{"compound": "GaZnPd2La", "space_group": "I-4m2, No. 119", "method": "r2SCAN", "formation energy [eV per atom]": -0.73}
{"compound": "Ga2MnHf", "space_group": "P4/mmm, No. 123", "method": "r2SCAN", "interband ε2 (0.5 eV)": 55, "interband ε2 (0.75 eV)": 46, "interband ε2 (1 eV)": 40, "interband ε2 (1.25 eV)": 33, "interband ε2 (1.5 eV)": 26, "interband ε2 (2 eV)": 19}
{"compound": "La2YS3", "space_group": "P-3m1", "method": "r2SCAN", "mean Bader charge (La) [e]": 1.53, "mean Bader charge (Y) [e]": 1.80, "mean Bader charge (S) [e]": -1.62}
{"compound": "C15H17BrN2O4", "space_group": "P21, No. 4", "method": "r2SCAN+rVV10 shifted to the HSE06 gap", "refractive index at long wavelengths": 1.67, "electronic permittivity": 2.81, "refractive index at 589 nm": 1.70, "birefringence at long wavelengths": 0.161, "birefringence at 589 nm": 0.174, "Abbe number": 36}
{"compound": "Ru7Hf4Si6", "space_group": "Im-3m, No. 229", "method": "r2SCAN", "plasma frequency [eV]": 1.17, "rms Fermi velocity [×10⁵ m/s]": 1.41, "resistivity times mean free path [×10⁻¹⁶ Ω m²]": 53.8}
{"compound": "Sr2CrO3Cl", "space_group": "P4/nmm", "method": "HSE06", "calculated least direct gap [eV]": 3.92}
{"compound": "MgHgSe2", "space_group": "P3m1", "method": "r2SCAN+rVV10", "electron density of states mass [m_e]": 0.090, "effective density of conduction states at 300 K [per cm³]": 6.8e+17, "distance to the next conduction band [eV]": 2.37, "hole mass [m_e]": 0.90, "hole density of states mass [m_e]": 1.7, "effective density of valence states at 300 K [per cm³]": 5.6e+19}
{"compound": "Pt2NiMg", "space_group": "P4/mmm, No. 123", "method": "r2SCAN", "colour CIELAB (L*)": 82, "colour CIELAB (a*)": 3, "colour CIELAB (b*)": 7, "colour CIELAB (C*)": 7}
{"compound": "TiCuLa2S5", "space_group": "Cmc21, No. 36", "method": "r2SCAN", "mean spins with what they induce (Ti) [μB]": 0.80}
{"compound": "Zn3Cs2O4", "space_group": "Ibam, No. 72", "method": "r2SCAN", "formation energy [eV per atom]": -1.53}
{"compound": "TiHfSbAs", "space_group": "P63mc, No. 186", "method": "r2SCAN", "mean Bader charge (Hf) [e]": 1.60, "mean Bader charge (Ti) [e]": 1.37, "mean Bader charge (Sb) [e]": -1.24, "mean Bader charge (As) [e]": -1.73}
{"compound": "ZnLa3N", "space_group": "R-3c, No. 167", "method": "r2SCAN+rVV10", "electrons per atom (filled shells, N 2p)": 3.9, "band centre from the Fermi level (filled shells, N 2p) [eV]": -3.11}